{"formula": "amorphous InGaZnO4 of low density (5.24 g/cm³)", "case": "O atom (bonded to 1 In and 2 Zn; 3.76 Å from the defect) at interstitial H (charge -1; as H on metal; nearest metals In at 1.8 Å, In at 1.9 Å, Zn at 2.6 Å, Ga at 2.8 Å and In at 3.4 Å)", "xc": "LAK on r²SCAN geometries", "remark": "such values missed their lab check; a learned potential made the glass; usually not the lowest form at this charge; includes a lasting rearrangement of the glass", "quadrupole coupling C_Q of ¹⁷O [MHz]": 2.07}